bare α-quartz SiO2(0001), closed by siloxane bridges, etch step (*O)4Si + HF(g) + NH3(g) → (*O)3SiF + *OH + NH3(g) (HF breaking the Si-O back bond, with NH3 as the proton's relay), 1.44 nm² cell by r2SCAN+rVV10 (remark: the saddle covers only part of the step; charges from the smooth valence density) -> net Bader charge on the Si atom involved in the reaction at the transition state 3.26 e, net Bader charge on the O atom involved in the reaction at the transition state -1.62 e, net Bader charge on the F atom involved in the reaction at the transition state -0.80 e, net Bader charge on the N atom involved in the reaction at the transition state -1.27 e